Simulation summary

| Compound | Symmetry | Case | Theory | Remark | Result |
|---|---|---|---|---|---|
| H_O in low-density a-InGaZnO4 (4.75 g/cm³) | - | charge 0, with H bonded to In at 1.88 Å, In at 1.97 Å, and 2.73 Å from the nearest O | r2SCAN meta-GGA | a learned potential made the glass | H Bader charge -0.44 e |
| Si0.5Ge0.5(100)(2×1) with one H per dimer atom | - | etch step (*Ge)2(*GeH)SiF + HF(g) → (*Ge)2SiF2 + *GeH2 (HF breaking the Si-Ge dimer bond), at a site where one Si atom starts bonded to F at 1.61, Ge at 2.38, Ge at 2.39, Ge at 2.45 Å, 1.22 nm² cell | r2SCAN+rVV10 | one random arrangement of the alloy | r(Si-F) at the TS, bond formed 2.06 angstrom; r(Ge-H) at the TS, bond formed 2.08 angstrom; F-H separation at the saddle point (bond broken in the reaction) 1.00 angstrom; Si-Ge separation at the saddle point (bond broken in the reaction) 2.98 angstrom; lower-bound estimate of the imaginary harmonic frequency at the transition state 264 cm^-1 |
| SiH3SiH2(ads) on Cl-precovered Mo(110) with an Cl areal density of 5.3 × 10^14 cm⁻² | - | 1.12 nm² cell | rev-vdW-DF2 | this method missed its lab check on clean surfaces; the layer rearranges into a higher form than its reference, and a lower one may exist; an adsorbate has partly split; an adsorbed state may be short-lived | formation energy w.r.t. SiH4(g) + H2(g) -1.93 eV; ΔΔE_ads vs. clean surface (positive = weaker binding) 0.31 eV |
| amorphous Si3N4 with 4.3 NH2 and 4.3 NH per nm² | - | etch step (*N)3SiF + HF(g) + H2O(g) → (*N)2SiF2 + *NH + H2O(g) (HF breaking the Si-N back bond, with H2O as the proton's relay), at a site where one Si atom starts bonded to F at 1.59, N at 1.73, N at 1.76, N at 1.78 Å, 1.16 nm² cell | r2SCAN+rVV10 | this method missed its lab check on barriers; its edge-sharing tetrahedra may be unusually reactive; one patch of a glass that a learned potential made; one site of one small amorphous model; the surface is metastable, as it has a lower form | energy barrier from the adsorbed state 1.23 eV; relative energy of the transition state, with the separated reactants as zero -0.31 eV |
| SiH4/wz-ZnO(10-10), hydroxylated (terminal OH: 3.0 nm⁻², bridging OH: 3.0 nm⁻², H2O: 3.0 nm⁻²) | - | coverage 0.75 per nm², intact | r2SCAN+rVV10 | - | surface deformation energy 0.00 eV; deformation energy of the adsorbate 0.00 eV; interaction energy between the deformed adsorbate and the deformed surface -0.32 eV; non-local van der Waals contribution to the adsorption energy -0.17 eV; ΔZPE of adsorption 0.04 eV; highest harmonic wavenumber of the adsorbate 2245 cm^-1 |
| surface reaction CHOH_ads → HCO_ads + H_ads on NiSi(111), Ni/Si termination | - | - | harmonic transition-state theory on RPBE//rev-vdW-DF2 | - | log10 of the forward rate constant in s⁻¹ at 200 °C 9.3; log10 of the forward rate constant in s⁻¹ at 300 °C 9.9; log10 of the forward rate constant in s⁻¹ at 400 °C 10.4; log₁₀(k_−1/s⁻¹), reverse step, per site with θ = 1 for each reacting adsorbate, T = 300 °C -1.5 |
| reaction MoH2Cp2* + H* → MoH2(Cp)* + CpH* on Mo/N-terminated β-Mo2N(001) | - | - | RPBE//rev-vdW-DF2 | the saddle is only one stage's, and another may be higher; DFT didn't follow the whole path | activation energy relative to the separately adsorbed reactants 1.41 eV |
| hydroxylated MgO(111), with 13.1 bridging OH per nm² | - | band of the antisymmetric Si-C stretch of CH3 bonded to Si (mixed with the rock of CH3 bonded to Si; one mode per cell) at the reacting site after the step O-H* + SiMe3(NMe2) → O-SiMe3* + HNMe2, 0.9 nm² cell | rev-vdW-DF2 | not checked against measurements; the product may have lower forms | IR intensity per cell with the field normal to the surface 0.0 km/mol |
| AlN(10-10), with one NH2 on each top Al and one H on each top N | - | reaction NH2* + aniline → NHPh* + NH3 (surface group's replacement), 0.93 nm² cell | r2SCAN+rVV10 | - | equilibrium length of the product's newly created Al-N bond 1.85 angstrom |
| Cr adatom on a free-standing 1T-HfSe2 monolayer containing a single top-layer Se vacancy | - | where it lands from below | r2SCAN+rVV10 | this method missed its lab check | height above the mid-plane of the sheet -2.20 angstrom |
| vertical heterostructure of bottom WSe2 (AbA), middle MoSe2 (BcB) and top WSe2 (AbA) monolayers | - | sites lettered from the bottom, anions in capitals, strained to a common lattice | rev-vdW-DF2 | not checked against measurements | computed electronic band gap 1.10 eV |
| IrCp adsorbed on Ir(111) precovered with 5.8 O per nm² | - | 1.03 nm² cell | rev-vdW-DF2 | - | shortest bond from adsorbate Ir to surface Ir 2.53 angstrom; maximum Ir-C bond length within the adsorbate 2.22 angstrom; adsorbate C–C bond length 1.44 angstrom |
| gaseous BCl2(NMe3) | - | name: dichloro(trimethylamine)boron | ωB97M-V//ωB97X-D3(BJ) | - | B 2s weight in the excess-electron MO of the fragmented anion 43 %; B 2p weight in the excess-electron MO of the fragmented anion 27 %; Cl 3p weight in the excess-electron MO of the fragmented anion 20 %; fraction of the fragmented anion's excess-electron orbital lying outside the occupied free-atom shells 10 %; r_rms of the excess-electron orbital (fragmented anion) 1.8 angstrom |
| SiClF_ads → SiCl_ads + F_ads on silicon-terminated TiSi2(111) with the C54 structure | - | - | harmonic transition-state theory on r2SCAN+rVV10//rev-vdW-DF2 | the same calculation in rev-vdW-DF2 missed its lab check on barriers | log10 of the forward rate constant in s⁻¹ at 200 °C 2.5; log10 of the forward rate constant in s⁻¹ at 300 °C 4.3; log10 of the forward rate constant in s⁻¹ at 400 °C 5.6; log₁₀(k_−1/s⁻¹), reverse step, per site with θ = 1 for each reacting adsorbate, T = 300 °C 8.0 |
| gaseous Mo(NtBu)Br | - | name: bromo(tert-butylimido)molybdenum | ωB97M-V//ωB97X-D3(BJ) | - | change in cation energy upon geometry optimization from the neutral structure -0.49 eV; energy of the optimised anion relative to the vertically formed anion -0.09 eV |
| a-Zr2Al2O7 | - | reaction Zr-O + HF → Zr-F + H-O of one molecule with one Zr-O bond, at one 2.28 Å bond picked as typical, with the attacked Zr bonded to 8 O, and the leaving O to 2 Al and 2 Zr at angles of 99°, 102° and 135° to the bond | PBE0-D3(BJ) on r2SCAN+rVV10 geometries | a learned potential made the glass | computed band gap Eg at Γ of the pristine host (no molecule present) 5.81 eV |
| elementary step CCHO* + O* → CCO* + OH* on Ru(10-15) | - | - | RPBE//rev-vdW-DF2 | - | activation energy relative to the separately adsorbed reactants 2.22 eV |
| WF6 adsorbed on single-layer MoS2 without a substrate | - | coverage 0.72 per nm², intact | r2SCAN+rVV10 | - | d_min(W_ads···S_surf), nonbonded 4.30 angstrom; largest-magnitude change in W-F bond length on adsorption (signed) 0.003 angstrom |
| reaction Nb(CH3NCH2)(N(CH3)2)* → Nb(N(CH3)2)* + CH3NCH2* on Si-terminated NbSi2(10-12) | - | - | rev-vdW-DF2 | this method missed its lab check; the saddle has no imaginary mode on a rigid slab | barrier height from the adsorbed reactant to the transition state 1.19 eV |
| the reaction CHCHCHC* → CHCHCC* + H* on Al/Ir-terminated IrAl(110) | - | - | harmonic transition-state theory on rev-vdW-DF2 | this method missed its lab check on barriers | log10 of the forward rate constant in s⁻¹ at 200 °C 1.5; log10 of the forward rate constant in s⁻¹ at 300 °C 3.5; log10 of the forward rate constant in s⁻¹ at 400 °C 5.0; log₁₀(k_−1/s⁻¹), reverse step, per site with θ = 1 for each reacting adsorbate, T = 300 °C 2.0 |
| SnO2 (P42/mnm) doped on the Sn site at an atomic ratio W/(W+Sn) of 4.17% (1.1×10²¹ cm⁻³) | - | periodic array of neutral dopants, at the undoped r2SCAN lattice, no spin-orbit coupling | r2SCAN meta-GGA | not checked against measurements; one dopant per cell can't show mixed charge states; dopant states pin the Fermi level, so the carrier count is an estimate | free-electron count per dopant 0.75 |
| M-phase (P21/c) HfO2 (011) film with 8 layers of metal ions and vacuum on both sides | - | with 3 × (O added as a peroxide) on each face per 37 Å² cell | r2SCAN on r2SCAN+rVV10 geometries | not checked against measurements | specific surface energy (mean of both faces, relative to the crystal and free O2 at 0 K) 2.54 J/m²; E_form from bulk monoclinic P21/c and free molecular O2 at 0 K 738.2 meV per cation; ΔE_rxn for bare film + O2 → surface peroxide, per O added (negative if exothermic) 0.610 eV; magnitude of the vacuum-level offset between the two faces 1.25 eV |
| 4H-SiC (P63mc) with Ga on 2.08% of the C sites (1.0×10²¹ cm⁻³) | - | periodic array of neutral dopants, site beside 4 Si (hexagonal), at the undoped r2SCAN lattice, site symmetry 3m, no spin-orbit coupling | LAK on r2SCAN geometries | not checked against measurements; another form is close in energy, and other methods may prefer it; the valence band edge is ill-defined | computed mean energy of the lowest minority-spin Ga p level in the gap (above the valence band edge) 0.78 eV; computed bottom of the lowest minority-spin Ga p level in the gap (above the valence band edge) 0.75 eV; computed top of the lowest minority-spin Ga p level in the gap (above the valence band edge) 0.80 eV; filling of the lowest minority-spin Ga p level in the gap 100 %; share on Ga of the lowest minority-spin Ga p level in the gap 30 % |
| vacancy-compensated Pb-doped Pca2₁ ZrO2, Pb on 3.12% of cation sites and vacancies on 1.56% of O sites | - | stress-free, one quasi-random Zr31PbO63 cell, uniform polarization reversal with the polar and spacer layers swapping roles | HSE06 on r2SCAN+rVV10 geometries | not checked against measurements | polarisation switching barrier 46.3 meV per formula unit |
| non-crystalline In–Ga–Zn oxide with [In]:[Ga]:[Zn] = 1:3:6 | - | Zn atom (bonded to 4 O; 3.28 Å from the defect) at interstitial H (charge -1; as H on metal; nearest metals Ga at 1.6 Å, Ga at 2.3 Å, Zn at 2.6 Å, Zn at 3.1 Å and Zn at 3.3 Å) | r2SCAN meta-GGA | not checked against measurements; a learned potential made the glass; usually not the lowest form at this charge; without the cell's charged background, about 0.2 eV higher per unit of positive charge; with the core hole its sign may differ | initial-state zinc 1s core-electron binding energy minus its mean value in the film without defects -0.37 eV; initial-state zinc 1s core-electron binding energy minus that of the same atom without the defect -0.37 eV |
| gaseous isopropoxodimethylgallium (GaMe2(OiPr)) | - | C atom (bonded to 3 H and C; one of 2 alike), isolated molecule | r2SCAN ΔSCF on r2SCAN+rVV10 geometries | its lab check passed, but lacked some of these elements | C 1s core ionization energy (vacuum-level reference, calibrated using one measured peak) 290.10 eV; C 1s XPS peak shift in binding energy, referenced to C with 4 bonded H neighbours in CH4 vapour -0.74 eV; initial-state contribution to the carbon 1s chemical shift from carbon with 4 bonded hydrogen neighbours in CH4 vapour -0.06 eV; final-state relaxation contribution to the C 1s chemical shift from carbon bonded to 4 hydrogen atoms in the free CH4 molecule -0.68 eV |
| TiN(111) having a complete layer of O at the next N positions with H on one O in three, as against amorphous SiO2 with 4.1 OH/nm² | - | initial uptake of dicarbonyl(cyclopentadienyl)(ethyl)ruthenium with no inhibitor, precursor at 10 Pa | transition-state theory on optB88-vdW//r2SCAN+rVV10 (no better than guessing on published processes) | r2SCAN+rVV10 missed its lab check on sticking probabilities; first steps on ideal surfaces, not a film's selectivity; one patch of a glass that a learned potential made; the slab has a lower form; this approach missed its lab check on selectivity; uptake on SiO2 is rough; uptake on oxidised TiN is rough | decimal log of the ratio of uptake rates on oxidized TiN and on SiO2 at 150 °C -9.9; decimal log of the ratio of uptake rates on oxidized TiN and on SiO2 at 250 °C -8.3; decimal log of the ratio of uptake rates on oxidized TiN and on SiO2 at 350 °C -7.2 |
| aqueous [NbOF3(OH)2]²⁻ ion | - | octahedral, singlet | B3LYP-D4/C-PCM with no outer waters | - | shortest Nb–F bond distance 2.009 angstrom; maximum Nb–F bond length 2.119 angstrom; Nb–O(oxo) bond distance 1.766 angstrom; Nb–OH distance 2.004 angstrom |
| 4H-SiC | P63mc | interstitial H next to interstitial H, 4H polytype, charge -1, spin 1/2, about C1 symmetry, nucleus: Si with 4 C at 1.88 to 1.89 Å, 3.95 Å from the atom with the most spin | DD-PBE0 on HSE06 geometries | this charge is never the stable one | spin-up minus spin-down electron count in the atom's Voronoi cell 0.017 electrons |
| gaseous ReF3 | - | - | r2SCAN-D4//PBE0-D3(BJ) | - | energy of the quintet relative to the triplet 17.3 kJ/mol; spin-state splitting EBS-singlet − E_triplet 29.6 kJ mol⁻¹ |
| [TaF(OH)4(H2O)](aq) + HF(aq) = [TaF2(OH)3(H2O)](aq) + H2O | - | - | LC-ωPBE-D3(BJ)/SMD//B3LYP-D4 with no outer waters | not checked against measurements, and ωB97M-V/SMD's mean absolute error on binding constants is 8.1 log units | common logarithm of the reaction equilibrium constant at 25 °C 9.3 |
| non-crystalline In–Ga–Zn oxide with [In]:[Ga]:[Zn] = 1:1:2 | - | In atom (neighbours O at 2.09, 2.13, 2.19, 2.20, 2.23 and 2.29 Å; nearest metal Zn at 2.99 Å; 5.05 Å from the defect) at an O vacancy (charge +1; the missing O was bonded to 1 Ga and 2 Zn; nearest metals Ga at 1.9 Å, Zn at 2.1 Å, Zn at 2.5 Å, Zn at 3.2 Å and Ga at 3.3 Å) | r2SCAN meta-GGA | not checked against measurements; a learned potential made the glass; this method's Ga and In couplings were 30 to 70% too small in two measured radicals; the isotropic part lacks core polarization; this form is never the stable one in HSE06 | isotropic hyperfine parameter a for In-115 78.1 MHz; principal hyperfine parameter Aii of ¹¹⁵In (smallest in magnitude) 74.9 MHz; intermediate-magnitude principal value of the ¹¹⁵In hyperfine tensor 75.4 MHz; largest-magnitude eigenvalue of the In-115 hyperfine matrix 84.2 MHz |